Computed values

DFT-r2SCAN gives hexagonal Ba1 N2 Np1 (P6_3/mmc, No. 194) (remark: the magnetic order is undecided) a net spin moment of 0.75 μB per atom.
DFT-r2SCAN gives K2NaCuH6 (I4/mmm) a net spin moment of 0.00 μB per atom.
DFT-r2SCAN predicts that monoclinic Ga1 Li1 O6 Si2 (C2, No. 5) has a net spin moment of 0.00 μB per atom.
DFT-r2SCAN predicts that rhombohedral Cl9 K3 W2 (R3m, No. 160) has a net spin moment of 0.00 μB per atom.
DFT-PBE predicts that tetragonal B4 Eu1 Fe2 Os2 (P-4, No. 81) has a net spin moment of 0.54 μB per atom.
DFT-r2SCAN predicts that hexagonal Al3 Hf1 Ta1 Zr2 (P-6m2, No. 187) has a net spin moment of 0.00 μB per atom.
DFT-r2SCAN predicts that monoclinic Cu1 F7 Ir1 (C2/m, No. 12) has a net spin moment of 0.00 μB per atom.
r2SCAN+rVV10 predicts that rhombohedral Cl6 Os1 Rb1 (R-3, No. 148) has a net spin moment of 0.00 μB per atom.